Calculated properties

According to DFT-PBEsol, a pair made of a missing Zr atom and Zr-site Nb in B1 zirconium(III) nitride (most stable configuration on the diffusion path) (remark: a rival form or path lies close; not checked against measurements) has a lowest principal elastic dipole moment (positive sign: defect expands the lattice) of -9.8 eV, a second-largest principal component of the elastic dipole tensor (positive if the defect expands the lattice) of -9.5 eV and a maximum eigenvalue of the elastic dipole tensor P_ij (positive = expansive) of -9.5 eV.
At the r²SCAN+rVV10 level, wurtzite ZnO with Al on 4.17% of the cation sites and compensating vacancies on 2.08% of the cation sites (stress-free, one quasi-random Zn45Al2O48 cell) (remark: not checked against measurements) shows a thickness-mode electromechanical coupling coefficient kt² of 9.6 %.
At the DFT-r2SCAN level, V_O in a-In-Zn-O (In:Zn = 1:3) (number of atoms: 153, sample index: 1) (remark: a learned potential made the glass; not checked against measurements; the RPA puts such levels lower in energy) shows a +2/0 transition level depth below the conduction band edge, from the global-minimum site of each charge state of -0.70 eV.
At the r²SCAN+rVV10 level, a Si dangling bond (backed by three C) near the interface of SiO2 on 4H-SiC(11-20) (0.8 Å into the 4H-SiC from interface 1, total charge 0, reaction: Si-H + H′2 → Si-H′ + HH′) (remark: one path at one site in one model; an end point may not be fully relaxed; the same calculation in HSE06 missed its lab check) shows an energy barrier from the initial state to the transition state of 2.66 eV.
At the PBE0-D3(BJ) on r²SCAN+rVV10 geometries level, the reaction Sr-O + NH3 → Sr-NH2 + H-O of one molecule with one Sr-O bond in vitreous SrTiO3 (one Sr–O bond (2.54 Å, chosen for a low saddle-point energy), Sr under attack 6-fold coordinated by O, leaving O shared by 1 Ti and 3 Sr at 98°, 109° and 133° to the bond) (remark: barely checked against measurements; a learned potential made the glass; other bonds change too; probably about 0.2 eV too low, to judge by coupled cluster on molecules; the search is unsure in glasses with a metal; the attacked bond doesn't fully break) shows a transition state energy E_TS (referenced to the free gas and pristine glass) of 0.17 eV and an E_act with respect to the molecule's most favorable state next to the bond of 0.53 eV.
According to rev-vdW-DF2, an ordered monolayer of the carboxylic acid C11H5F17O2 (R-COOH → RCOO* + ½ H2, R = 1H,1H,2H,2H-perfluorodecyl) on bare (111)-oriented nickel surface (2.75 molecules/nm², 1 per cell) has a count of tail torsion angles in the gauche state of 0 per cell, an average number of bonds formed with the substrate of 2 per molecule and a mean O_ads–Ni_surf bond length of 1.94 angstrom.
According to r²SCAN+rVV10, a surface Zn atom (bonded to 3 O, and to N of the adsorbate; 1.1 Å below the adsorbate-free surface's top heavy atom; one of 2 alike) beside the adsorbed product of the step O-H* + ZrCp(NMe2)3 → O-Zr(C5H5)(NMe2)2* + HNMe2 on hydroxylated (0001) surface of wurtzite ZnO with 5.6 bridging OH groups per nm² (θ = 0.92 nm⁻²) (remark: the slab has an unscreened polarization field; the product may have lower forms) has a smallest bonded Zn–O distance of 1.97 angstrom, a maximum bond distance r_max(Zn–O) of 2.02 angstrom and a Zn(surface)-N(adsorbate) bond distance of 2.06 angstrom.
According to DFT-HSE06, a pair made of Ge-site Si and Ge-site Ga in tetragonal germanium(IV) oxide (charge +1, spin 1, about Cs symmetry, nucleus: O with 3 Ge at 1.89 to 1.90 Å, 2.64 Å from the atom with the most spin, mean of 2 alike) has an oxygen-17 hyperfine interaction tensor eigenvalue closest to zero of 0.61 MHz, an intermediate-magnitude principal value of the ¹⁷O hyperfine tensor of 0.88 MHz, a ¹⁷O A-tensor eigenvalue of largest magnitude of -7.56 MHz and a core-polarisation term of the isotropic ¹⁷O HFCC of 2.15 MHz.
At the DFT-r2SCAN level, Ag migration by the vacancy mechanism in PtAl2 in Fm-3m (on Al's site, paired with a vacancy of Al) (remark: this method missed its lab check) shows a diffusion activation energy at constant vacancy concentration of 0.96 eV.
At the PBEsol on r²SCAN+rVV10 geometries level, a short-circuited Mo(110)/wurtzite Al0.67Sc0.33N(0001)/Mo(110) capacitor (8 cation planes thick, ordered alloy with zigzag chains of the rarer cation, bcc Mo strained to fit the film, abrupt single-domain model, with Al in place of the metal of the electrode's first plane at its top interface, polarized toward the top interface) (remark: the same calculation in HSE06 missed its lab check; an electrode reconstructed) shows a φ_Bn at the interface where P points from the electrode into the film of 0.82 eV, an E_C − E_F at the interface that the polarisation points towards of 1.09 eV, a φ_Bp at the interface where P points from the electrode into the film of 2.05 eV and a p-type SBH (polarization into the interface) of 1.78 eV.
According to optB86b-vdW, a 5-layer GaSe with layers AbbA, BccB, CaaC, AbbA, BccB from the bottom, anions on the capital-letter sites (stacking written from the bottom layer up, anion sites capitalized) (remark: not checked against measurements; sensitive to the choice of valence shells) has an interlayer binding energy per unit area per interface of 18.74 meV/Å².
At the DFT-r2SCAN level, O-site Cl in m-zirconium(IV) oxide (defect charge +3, O site with CN = 3, host d(O–Zr) = 2.05–2.16 Å) (remark: such values missed their lab check; metastable, as the same atoms form a lower defect) shows a ΔE_B(O 1s) w.r.t. perfect bulk (initial-state approx., 1 atom, 4.3 Å from defect center) of 0.84 eV.
According to ωB97X-D3(BJ), the gas-phase ligand exchange MoO2F2 + SiH2I2 → MoO2FI + SiH2FI has a ΔS_rxn at 298 K and 1 bar of 12.3 J/(mol K) and a zero-point vibrational energy contribution to the heat of reaction of 1.2 kJ/mol.
At the rev-vdW-DF2 level, the reaction HCOOH* → COOH* + H* on Rh(111) precovered with 9.9 F per nm² (1.01 nm² cell) (remark: this method missed its lab check on clean surfaces' barriers; the barrier may be too high, as the path starts above the reactants' lowest state; any barrier to entering the layer is left out) shows a saddle-point energy with respect to the gaseous reactant of -0.36 eV.
According to ωB97M-V/C-PCM//B3LYP-D4, the aqueous cleavage of the Al-Sb bond of AlCl2(H2O)-SbH2 (a cluster model of AlSb) by HCl (3 further explicit waters, etchant at 1 mol/L, its parts already together, direct path with no adduct) (remark: this method missed its lab check; the change with temperature is unreliable; the metal has fewer neighbors than in many solids, so may react far more easily than its film; the metal may hold too few waters; ωB97M-V's barriers on metals are below measured ones) has a log10 of the Eyring rate constant per bond (s⁻¹) at 80 °C and 1 M preassociated etchant of 4.1.
At the HSE06 on r²SCAN geometries level, an H atom (neighbours Zn at 1.62 Å (which has 3 O), In at 2.07 Å (5 O); nearest O at 2.64 and 2.76 Å) at an O vacancy holding one H (charge -1; as H on metal; the missing O was bonded to 1 In, 1 Ga and 2 Zn; nearest metals Ga at 2.0 Å, Zn at 2.1 Å, Zn at 2.1 Å, In at 2.5 Å and Ga at 3.3 Å) in amorphous indium gallium zinc oxide with an atomic ratio of In:Ga:Zn = 3:1:2 (remark: such values missed their lab check, which had only other elements; a learned potential made the glass; it may ionize in a larger cell; metals trap two of the electrons, and in HSE06 such forms are almost never as stable as charge +1) shows a ²H NMR quadrupolar coupling parameter C_Q of 0.069 MHz and a η_Q of 0.15.